* the reaction TiCl4* + SiCl3* → TiCl3* + SiCl4* on Si-terminated C54-TiSi2(111): rev-vdW-DF2 (remark: this method missed its lab check; further bonds break past the saddle) activation barrier from the separately adsorbed reactants 1.04 eV
* reaction Mo((CH3)3CN)2Cl2* + Zn(C2H5)* → Mo((CH3)3CN)2Cl* + Zn(C2H5)Cl* on Mo(110): optB88-vdW//rev-vdW-DF2 (remark: the same calculation in rev-vdW-DF2 missed its lab check; the barrier may be far too high, as the path may not begin at the reactant's lowest pose; only an estimate, as no saddle converged; a reactant or product has no intact minimum) activation barrier from the separately adsorbed reactants 0.79 eV
* reaction NH3* + O* → NH2* + OH* on the Al/Co-terminated CoAl(110) surface: RPBE//rev-vdW-DF2 (remark: a lower minimum lies just before the saddle) activation barrier from the separately adsorbed reactants 1.01 eV
* the reaction CH3NC(CH3)NCH* + O* → CH3NC(CH3)NC* + OH* on Ni(111): RPBE//rev-vdW-DF2 activation barrier from the separately adsorbed reactants 1.39 eV
* formation of Ta(NH2)F3* and HF* from Ta(NH2)F4* and H* on the nitrogen-terminated (10-11) facet of ε-TaN: optB88-vdW//rev-vdW-DF2 (remark: the same calculation in rev-vdW-DF2 missed its lab check; a reactant or product has no intact minimum) activation barrier from the separately adsorbed reactants 2.42 eV
* CHCHC(O)CHCCHC* + O* → CCHC(O)CHCCHC* + OH* step on the (0001) surface of Ru: optB88-vdW//rev-vdW-DF2 (remark: the same calculation in rev-vdW-DF2 missed its lab check) activation barrier from the separately adsorbed reactants 1.49 eV
* SiH4* + Cl* → SiH3* + HCl* on the Si-terminated IrSi(011) surface (b < a < c): rev-vdW-DF2 (remark: this method missed its lab check) activation barrier from the separately adsorbed reactants 1.27 eV
* acac* + H2O* → Hacac* + OH* on Ir(211), Hacac: acetylacetone (enol), acac: acetylacetonate: rev-vdW-DF2 (remark: this method missed its lab check) activation barrier from the separately adsorbed reactants 0.28 eV
* reaction Rh(acac)3* + H* → Rh(acac)2* + Hacac* on Rh(211), Hacac: acetylacetone (enol), acac: acetylacetonate: rev-vdW-DF2 (remark: this method missed its lab check; the saddle is only one stage's, and another may be higher; DFT didn't follow the whole path) activation barrier from the separately adsorbed reactants 1.52 eV
* reaction between surface-bound NH3 and one fluorine adatom that leaves NH2 and HF adsorbed on the Si-terminated (10-11) face of hexagonal MoSi2: rev-vdW-DF2 (remark: this method missed its lab check) activation barrier from the separately adsorbed reactants 1.22 eV
* CH3C(C)CH3* + O* → CH3C(C)CH2* + OH* step on the (110) surface of W: optB88-vdW//rev-vdW-DF2 (remark: the same calculation in rev-vdW-DF2 missed its lab check) activation barrier from the separately adsorbed reactants 1.32 eV
* surface reaction Al(CH3)3* + TiI4* → Al(CH3)3I* + TiI3* on the Al-terminated γ-TiAl(110) surface: rev-vdW-DF2 (remark: this method missed its lab check; an adsorbed state has a lower form, perhaps behind a barrier; the saddle is only one stage's, and another may be higher; DFT didn't follow the whole path; the top lies below the separated reactants or products) activation barrier from the separately adsorbed reactants -0.72 eV
* Co(C2H5)Cl* + H* → CoCl* + C2H6* step on the (0001) surface of Co: RPBE//rev-vdW-DF2 (remark: the saddle is only one stage's, and another may be higher; DFT didn't follow the whole path) activation barrier from the separately adsorbed reactants 0.49 eV
* reaction NH3* + O* → NH2* + OH* on the Al/Ir-terminated IrAl(110) surface: optB88-vdW//rev-vdW-DF2 (remark: the same calculation in rev-vdW-DF2 missed its lab check; the saddle has no imaginary mode on a rigid slab) activation barrier from the separately adsorbed reactants 0.88 eV
* AlH(CH3)2Br* + TaBr4* -> Al(CH3)2Br* + TaHBr4* on Al-terminated Al3Ta (110): rev-vdW-DF2 (remark: this method missed its lab check; close to its periodic image, so may depend on the cell's size; the barrier may be too low, as DFT didn't follow the whole path; a much lower path may exist) activation barrier from the separately adsorbed reactants 2.08 eV
* reaction N2H4* + F* → NH2NH* + HF* on the N/Ti-terminated TiN(100) surface: optB88-vdW//rev-vdW-DF2 (remark: the same calculation in rev-vdW-DF2 missed its lab check; freeing the products takes more than this barrier; only an estimate, as no saddle converged; a reactant or product has no intact minimum) activation barrier from the separately adsorbed reactants 1.26 eV
* H* + MoCl4* → HCl* + MoCl3* on Si-terminated Mo3Si(110): rev-vdW-DF2 (remark: this method missed its lab check; the saddle is only one stage's, and another may be higher; DFT didn't follow the whole path) activation barrier from the separately adsorbed reactants 0.93 eV
* the reaction Cu(acac)* + O* → Cu(CH3C(O)CHC(CH2)O)* + OH* on Cu(111), acac: acetylacetonate: optB88-vdW//rev-vdW-DF2 (remark: the same calculation in rev-vdW-DF2 missed its lab check) activation barrier from the separately adsorbed reactants 0.66 eV